Relaxed structures from a DFT study of interstitial Ni at the Ga core of the perfect 60° dislocation in GaP (F-43m)

They can include metastable forms and reference structures, such as a clean host or a free molecule. Learned potentials proposed many of the starting structures, and made any amorphous part.

The defect in the dipole's cell (Ga288NiP288, charge -1, net moment 1 μB), relaxed in r2SCAN:
577
Lattice="18.2202 -18.9769 -0.8794 21.7806 18.9769 0.4988 0 0 15.4207" pbc="T T T"
P 23.873 -0.409 -0.209
Ga 26.026 0.465 -0.23
P 22.115 -3.561 0.002
Ga 17.613 -2.765 -0.016
Ga 24.332 -2.754 0.011
P 20.062 -6.715 0.144
Ga 22.28 -5.928 0.125
P 15.464 -3.603 0.067
P 19.871 -16.201 0.189
Ga 22.155 -15.408 0.19
P 22.303 -13.036 0.217
Ga 24.574 -12.279 0.235
Ga 17.876 -12.232 0.245
P 17.907 -9.874 0.246
P 24.615 -9.884 0.213
Ga 20.122 -9.08 0.203
P 26.86 -6.664 0.189
Ga 15.629 -5.95 0.202
Ga 29.109 -5.782 0.248
P 29.116 -3.337 0.169
Ga 15.532 -15.379 0.252
P 15.661 -13.029 0.305
Ga 26.868 -9.081 0.251
P 10.659 -0.657 0.264
Ga 13.518 -9.117 0.361
P 13.463 -6.788 0.361
Ga 11.18 -2.926 0.386
Ga 31.539 -2.696 0.444
P 11.323 -9.897 0.485
Ga 9.1 -6.13 0.589
P 32.252 -0.428 0.608
P 38.935 -0.411 0.623
Ga 34.711 0.484 0.636
P 6.878 -6.783 0.695
P 9.09 -3.842 0.707
Ga 4.976 -2.748 0.842
P 35.098 2.81 0.809
Ga 33.11 6.764 0.93
P 5.522 -0.429 1.034
Ga 7.87 0.299 1.042
Ga 1.204 0.429 1.007
Ga 30.884 3.794 1
P 30.888 6.096 1.041
P 8.492 2.631 1.106
Ga 28.663 9.88 1.128
P 28.765 2.923 1.245
Ga 10.912 3.317 1.232
P 10.88 5.772 1.212
Ga 26.491 6.821 1.21
P 13.128 9.077 1.231
P 26.453 9.143 1.221
P 24.337 5.944 1.318
Ga 13.125 6.655 1.283
P 19.87 9.081 1.331
Ga 15.385 9.867 1.301
Ga 22.087 9.887 1.31
P 15.441 12.253 1.298
P 22.138 12.251 1.334
Ga 17.707 13.037 1.342
Ga 24.354 13.07 1.298
P 15.624 2.728 1.413
Ga 17.841 3.542 1.444
Ga 24.478 3.587 1.395
P 17.695 5.913 1.362
Ga 19.913 6.713 1.362
P 17.895 15.408 1.383
P 24.526 15.427 1.373
Ga 20.185 16.225 1.402
P 13.862 -0.509 1.496
P 22.318 2.753 1.464
Ga 16.012 0.371 1.594
P 20.52 -0.421 1.676
P 27.209 -0.334 1.74
Ga 22.689 0.403 1.665
P 18.751 -3.569 1.934
Ga 20.939 -2.767 1.9
P 25.56 -3.514 1.98
Ga 14.342 -2.807 1.976
Ga 27.812 -2.648 2.033
Ga 18.801 -15.398 2.125
Ga 21.197 -12.241 2.145
P 21.24 -9.871 2.133
Ga 23.48 -9.088 2.13
P 16.74 -6.735 2.13
P 23.439 -6.708 2.068
Ga 18.93 -5.928 2.064
Ga 25.674 -5.895 2.094
P 16.559 -16.221 2.158
P 18.957 -13.034 2.165
Ga 14.598 -12.228 2.249
P 27.993 -9.919 2.198
Ga 16.806 -9.086 2.179
P 30.255 -6.624 2.207
P 14.611 -9.89 2.275
Ga 12.366 -6.027 2.305
Ga 32.549 -5.901 2.34
P 12.251 -3.708 2.292
Ga 29.112 0.821 2.338
Ga 10.222 -9.155 2.434
P 32.702 -3.522 2.369
Ga 35.044 -2.76 2.436
P 10.197 -6.85 2.49
P 35.621 -0.427 2.547
Ga 5.837 -5.969 2.647
Ga 37.895 0.411 2.551
Ga 31.514 0.645 2.612
P 5.925 -3.63 2.745
Ga 8.137 -2.97 2.674
Ga 34.111 3.656 2.765
P 34.178 5.983 2.837
P 2.221 -0.395 2.933
P 31.922 2.95 2.874
P 8.76 -0.704 2.995
Ga 4.509 0.413 2.962
P 5.019 2.753 2.996
Ga 7.369 3.476 3.03
P 7.467 5.873 3.049
Ga 29.79 6.842 2.984
P 29.769 9.151 3.035
Ga 27.654 3.81 3.11
P 27.586 6.113 3.127
Ga 9.751 6.626 3.119
Ga 12.004 9.922 3.139
P 12.173 2.612 3.197
P 14.304 5.885 3.233
Ga 23.233 6.736 3.248
P 16.517 9.075 3.239
P 23.181 9.094 3.231
Ga 25.374 9.915 3.169
P 25.405 12.257 3.211
Ga 12.618 0.241 3.315
P 25.587 2.789 3.318
Ga 14.41 3.495 3.301
P 21.039 5.923 3.295
Ga 16.544 6.694 3.277
Ga 18.756 9.871 3.258
P 18.815 12.244 3.269
Ga 21.055 13.05 3.269
P 21.246 15.417 3.325
Ga 23.499 16.245 3.314
P 19.004 2.75 3.396
Ga 21.194 3.559 3.378
P 17.193 -0.423 3.568
P 23.816 -0.416 3.631
Ga 19.37 0.395 3.57
Ga 25.962 0.434 3.588
Ga 17.614 -2.764 3.84
P 15.464 -3.602 3.923
P 22.109 -3.566 3.856
Ga 24.323 -2.754 3.862
P 19.863 -16.205 4.046
Ga 22.15 -15.409 4.045
P 20.059 -6.721 3.999
P 26.876 -6.645 4.043
Ga 22.276 -5.932 3.98
P 29.17 -3.284 4.019
Ga 15.514 -15.411 4.1
P 22.302 -13.036 4.073
Ga 24.574 -12.275 4.09
Ga 17.867 -12.244 4.1
P 17.903 -9.884 4.1
P 24.62 -9.878 4.068
Ga 20.118 -9.086 4.058
Ga 26.875 -9.068 4.106
Ga 15.63 -5.948 4.058
Ga 29.13 -5.743 4.104
P 10.659 -0.656 4.119
P 15.654 -13.052 4.158
Ga 13.52 -9.113 4.216
P 13.464 -6.785 4.217
Ga 11.179 -2.925 4.241
P 11.325 -9.888 4.34
Ga 31.654 -2.637 4.295
Ga 9.1 -6.129 4.444
P 38.904 -0.414 4.483
P 32.382 -0.349 4.509
Ga 34.634 0.412 4.494
P 6.877 -6.783 4.552
P 9.09 -3.841 4.562
Ga 4.975 -2.748 4.698
P 35.083 2.756 4.659
Ga 30.892 3.813 4.829
Ga 33.114 6.777 4.783
P 5.525 -0.43 4.892
Ga 7.872 0.299 4.899
Ga 1.182 0.426 4.862
P 30.894 6.112 4.881
P 8.494 2.632 4.962
P 28.71 3.096 5.031
Ga 28.662 9.879 4.987
Ga 10.914 3.319 5.087
P 10.882 5.774 5.067
Ga 13.127 6.658 5.138
Ga 26.492 6.819 5.082
P 13.131 9.082 5.087
P 26.453 9.143 5.087
Ga 29.125 0.82 5.188
Ga 24.478 3.592 5.23
P 17.696 5.913 5.218
P 24.335 5.948 5.175
Ga 19.913 6.714 5.217
P 19.871 9.082 5.187
Ga 15.387 9.873 5.157
Ga 22.087 9.888 5.166
P 15.445 12.263 5.158
P 22.137 12.253 5.189
Ga 17.713 13.04 5.2
Ga 24.354 13.071 5.154
P 24.524 15.427 5.229
P 15.625 2.728 5.268
P 22.32 2.754 5.321
Ga 17.841 3.542 5.3
P 17.904 15.412 5.251
Ga 20.193 16.22 5.267
P 13.862 -0.509 5.351
Ga 16.012 0.37 5.449
P 20.523 -0.419 5.54
P 27.154 -0.317 5.548
Ga 22.694 0.405 5.531
P 18.751 -3.57 5.789
P 25.567 -3.506 5.827
Ga 14.342 -2.808 5.832
Ga 20.938 -2.767 5.754
P 23.442 -6.705 5.921
Ga 18.928 -5.93 5.918
Ga 25.678 -5.886 5.945
Ga 27.816 -2.615 5.859
P 16.551 -16.226 6.014
Ga 18.794 -15.401 5.981
P 18.955 -13.037 6.02
Ga 21.195 -12.242 6
P 21.241 -9.871 5.987
Ga 16.802 -9.092 6.032
Ga 23.481 -9.086 5.985
P 16.738 -6.739 5.985
Ga 14.589 -12.242 6.098
P 14.608 -9.9 6.127
P 27.995 -9.916 6.052
P 30.261 -6.615 6.06
P 12.25 -3.708 6.147
Ga 12.364 -6.027 6.16
Ga 32.551 -5.886 6.2
P 32.71 -3.503 6.248
Ga 10.22 -9.155 6.289
P 10.195 -6.85 6.346
Ga 35.054 -2.751 6.311
P 35.604 -0.419 6.432
Ga 37.879 0.407 6.426
Ga 31.258 0.652 6.359
Ga 5.837 -5.967 6.503
Ga 8.137 -2.97 6.53
P 5.925 -3.629 6.601
Ga 34.076 3.627 6.596
P 31.882 2.917 6.704
P 34.168 5.962 6.682
P 2.211 -0.396 6.785
Ga 4.504 0.413 6.816
P 5.017 2.752 6.85
Ga 29.798 6.828 6.839
P 8.763 -0.704 6.851
Ga 7.368 3.476 6.884
P 7.467 5.874 6.904
P 29.77 9.14 6.892
Ga 27.654 3.773 6.984
P 27.596 6.088 6.998
Ga 9.752 6.629 6.973
Ga 12.006 9.928 6.992
Ga 25.371 9.921 7.028
P 12.175 2.612 7.053
P 14.305 5.885 7.088
Ga 16.545 6.694 7.132
Ga 23.23 6.737 7.104
P 16.518 9.076 7.094
P 23.18 9.095 7.088
Ga 18.756 9.871 7.115
P 18.816 12.244 7.128
P 25.404 12.261 7.069
Ga 21.057 13.047 7.128
Ga 12.62 0.241 7.17
P 25.573 2.811 7.177
Ga 14.412 3.495 7.156
Ga 21.193 3.561 7.231
P 21.037 5.924 7.151
P 21.249 15.412 7.189
Ga 23.499 16.242 7.173
P 19.004 2.749 7.252
P 17.19 -0.425 7.425
Ga 19.365 0.394 7.427
Ga 26.015 0.486 7.427
P 23.866 -0.401 7.492
P 22.115 -3.559 7.709
Ga 17.613 -2.765 7.695
Ga 24.331 -2.746 7.708
Ga 22.279 -5.927 7.832
P 15.463 -3.604 7.777
P 19.863 -16.205 7.899
Ga 15.498 -15.414 7.948
Ga 22.15 -15.409 7.899
P 22.302 -13.036 7.927
Ga 24.574 -12.276 7.944
P 24.62 -9.879 7.922
Ga 20.118 -9.084 7.912
P 20.061 -6.718 7.853
P 26.873 -6.648 7.894
Ga 15.628 -5.95 7.911
P 29.153 -3.291 7.865
P 15.648 -13.054 8.011
Ga 17.863 -12.245 7.953
P 17.902 -9.884 7.955
Ga 26.874 -9.07 7.96
Ga 29.125 -5.749 7.954
P 10.661 -0.656 7.975
Ga 13.518 -9.117 8.067
P 13.463 -6.789 8.07
Ga 11.18 -2.926 8.097
P 11.323 -9.897 8.191
Ga 31.607 -2.622 8.159
Ga 9.1 -6.13 8.3
P 38.907 -0.417 8.343
P 32.191 -0.289 8.318
Ga 34.516 0.428 8.331
P 6.878 -6.784 8.407
P 9.09 -3.842 8.418
P 35.057 2.759 8.505
Ga 4.975 -2.749 8.554
Ga 33.113 6.766 8.629
P 5.526 -0.431 8.743
Ga 1.184 0.427 8.719
Ga 30.917 3.779 8.674
P 30.897 6.084 8.737
Ga 7.873 0.299 8.752
P 8.493 2.631 8.816
Ga 28.664 9.878 8.84
P 28.754 3.004 8.878
Ga 10.914 3.319 8.941
P 10.882 5.774 8.921
Ga 26.492 6.823 8.933
P 13.13 9.081 8.939
P 26.453 9.145 8.943
P 24.335 5.952 9.032
Ga 13.127 6.658 8.992
P 19.871 9.081 9.044
Ga 15.386 9.873 9.011
Ga 22.087 9.887 9.024
P 15.445 12.263 9.012
P 22.138 12.251 9.048
Ga 24.354 13.068 9.014
P 15.626 2.728 9.124
Ga 24.468 3.598 9.094
P 17.697 5.912 9.073
Ga 19.914 6.713 9.074
Ga 17.713 13.039 9.06
P 17.902 15.41 9.122
P 24.525 15.425 9.087
Ga 20.192 16.217 9.129
P 13.863 -0.51 9.208
P 22.316 2.754 9.176
Ga 17.842 3.542 9.156
Ga 16.013 0.37 9.306
P 20.527 -0.419 9.391
P 27.174 -0.339 9.414
Ga 22.699 0.405 9.374
P 18.753 -3.569 9.643
Ga 20.941 -2.766 9.607
P 25.56 -3.513 9.678
Ga 14.342 -2.809 9.687
Ga 27.813 -2.66 9.722
Ga 29.096 0.859 9.688
Ga 18.793 -15.399 9.831
P 21.239 -9.871 9.842
Ga 23.48 -9.088 9.838
P 16.74 -6.736 9.839
P 23.439 -6.707 9.775
Ga 18.93 -5.927 9.772
Ga 25.675 -5.896 9.797
P 16.546 -16.22 9.862
P 18.953 -13.035 9.873
Ga 21.194 -12.242 9.854
P 27.993 -9.92 9.906
Ga 16.805 -9.087 9.886
P 30.254 -6.624 9.912
Ga 14.594 -12.23 9.95
P 14.609 -9.892 9.981
Ga 12.365 -6.03 10.015
Ga 32.542 -5.887 10.048
P 12.251 -3.711 10.002
Ga 10.222 -9.16 10.143
P 32.681 -3.503 10.097
P 10.196 -6.855 10.2
Ga 35.023 -2.753 10.172
P 35.554 -0.412 10.251
Ga 37.855 0.414 10.264
Ga 5.838 -5.97 10.358
Ga 8.138 -2.971 10.385
Ga 31.41 0.669 10.373
P 5.926 -3.632 10.456
Ga 34.106 3.652 10.454
P 34.173 5.98 10.539
P 2.223 -0.396 10.634
P 31.914 2.948 10.59
P 8.761 -0.705 10.706
Ga 4.511 0.413 10.668
P 5.02 2.753 10.703
Ga 7.369 3.476 10.738
Ga 29.804 6.824 10.688
P 29.771 9.136 10.743
Ga 27.66 3.769 10.816
P 7.467 5.873 10.758
P 27.603 6.08 10.84
Ga 9.751 6.626 10.828
Ga 12.004 9.922 10.846
P 12.173 2.61 10.907
P 14.303 5.884 10.942
P 16.517 9.074 10.947
P 23.182 9.092 10.946
Ga 25.376 9.911 10.889
P 25.406 12.254 10.927
Ga 12.618 0.24 11.025
P 25.58 2.802 11.027
Ga 14.41 3.494 11.01
P 21.04 5.922 11.008
Ga 16.543 6.693 10.986
Ga 23.233 6.736 10.964
Ga 18.755 9.87 10.97
P 18.815 12.242 10.985
Ga 21.055 13.048 10.985
Ga 23.499 16.244 11.029
P 19.007 2.749 11.109
Ga 21.196 3.559 11.091
P 21.247 15.413 11.05
P 17.196 -0.424 11.28
P 23.85 -0.413 11.344
Ga 19.373 0.395 11.283
Ga 25.988 0.471 11.292
P 15.465 -3.603 11.633
P 22.114 -3.562 11.565
Ga 17.615 -2.764 11.55
Ga 24.33 -2.756 11.567
P 19.865 -16.201 11.75
P 20.062 -6.716 11.708
Ga 22.279 -5.929 11.688
P 29.118 -3.338 11.723
Ga 15.53 -15.377 11.8
Ga 22.151 -15.409 11.752
P 22.301 -13.036 11.781
Ga 24.572 -12.279 11.798
Ga 17.874 -12.232 11.808
P 17.906 -9.874 11.809
P 24.615 -9.884 11.776
Ga 20.122 -9.08 11.767
Ga 26.868 -9.082 11.815
P 26.86 -6.665 11.75
Ga 15.629 -5.95 11.767
Ga 29.109 -5.784 11.81
P 10.659 -0.659 11.829
P 15.659 -13.027 11.866
Ga 13.519 -9.116 11.925
P 13.464 -6.788 11.926
P 11.324 -9.895 12.049
Ga 11.179 -2.928 11.951
Ga 31.535 -2.679 12.015
Ga 9.1 -6.133 12.154
P 38.913 -0.408 12.175
Ga 34.69 0.487 12.204
P 6.878 -6.79 12.261
P 9.09 -3.844 12.273
P 32.203 -0.408 12.277
Ga 4.977 -2.748 12.408
P 35.099 2.81 12.367
Ga 30.908 3.797 12.549
Ga 33.114 6.768 12.491
P 5.527 -0.43 12.599
Ga 7.873 0.299 12.608
Ga 1.192 0.428 12.56
P 30.893 6.098 12.596
P 8.493 2.631 12.671
P 28.741 3.021 12.733
Ga 28.665 9.871 12.695
Ga 10.913 3.318 12.796
P 10.88 5.772 12.776
Ga 13.125 6.655 12.847
Ga 26.508 6.789 12.798
P 13.128 9.078 12.794
P 26.46 9.12 12.799
P 17.694 5.912 12.927
P 24.341 5.943 12.889
Ga 19.912 6.712 12.928
P 19.87 9.08 12.898
Ga 15.384 9.87 12.863
Ga 22.086 9.886 12.878
P 22.139 12.25 12.902
P 15.438 12.258 12.861
Ga 17.704 13.04 12.911
Ga 24.354 13.072 12.865
P 24.527 15.428 12.94
P 15.623 2.727 12.978
P 22.327 2.752 13.034
Ga 17.84 3.541 13.01
Ga 24.485 3.59 12.958
P 17.886 15.413 12.973
Ga 20.179 16.225 12.986
P 13.861 -0.511 13.061
P 20.535 -0.418 13.25
Ga 16.011 0.37 13.159
Ga 22.711 0.404 13.243
P 27.154 -0.359 13.269
P 18.754 -3.568 13.499
P 25.554 -3.519 13.54
Ga 14.341 -2.809 13.542
Ga 20.943 -2.766 13.466
Ga 29.052 0.863 13.495
P 23.438 -6.707 13.632
Ga 18.931 -5.927 13.629
Ga 27.809 -2.676 13.588
P 16.578 -16.164 13.722
Ga 18.822 -15.377 13.689
P 18.965 -13.019 13.729
Ga 21.203 -12.234 13.71
P 21.243 -9.865 13.697
Ga 16.805 -9.087 13.743
Ga 23.482 -9.087 13.695
P 16.74 -6.735 13.695
Ga 25.673 -5.901 13.656
Ga 14.593 -12.231 13.811
P 14.609 -9.892 13.839
P 27.988 -9.927 13.762
P 30.243 -6.641 13.77
Ga 12.365 -6.03 13.87
Ga 32.533 -5.915 13.905
P 12.251 -3.711 13.857
P 32.656 -3.541 13.946
Ga 10.221 -9.161 14
Ga 35 -2.745 14.016
P 10.195 -6.855 14.056
Ni 33.541 -0.367 14.118
P 35.754 -0.44 14.115
Ga 37.983 0.488 14.123
Ga 5.838 -5.969 14.211
Ga 8.138 -2.97 14.24
P 5.926 -3.63 14.31
Ga 31.28 0.707 14.256
Ga 34.095 3.643 14.32
P 34.172 5.975 14.399
P 2.217 -0.394 14.488
Ga 4.507 0.413 14.522
P 31.894 2.964 14.456
P 8.761 -0.704 14.561
P 5.017 2.753 14.558
Ga 7.367 3.474 14.593
P 7.465 5.87 14.613
Ga 29.802 6.824 14.554
P 29.77 9.136 14.602
Ga 27.691 3.716 14.742
P 27.615 6.043 14.713
Ga 9.749 6.622 14.684
Ga 11.999 9.911 14.703
Ga 25.372 9.918 14.73
P 12.173 2.611 14.762
P 14.303 5.885 14.798
Ga 16.542 6.694 14.841
Ga 23.231 6.734 14.817
P 16.515 9.075 14.801
P 23.181 9.092 14.797
Ga 18.754 9.87 14.823
P 18.813 12.242 14.835
P 25.405 12.259 14.775
Ga 21.053 13.047 14.836
Ga 12.618 0.241 14.88
P 25.589 2.791 14.895
Ga 14.41 3.495 14.866
Ga 21.195 3.559 14.943
P 21.037 5.922 14.86
P 21.25 15.412 14.894
Ga 23.501 16.246 14.88
P 19.005 2.749 14.961
P 17.19 -0.425 15.132
Ga 19.366 0.394 15.133
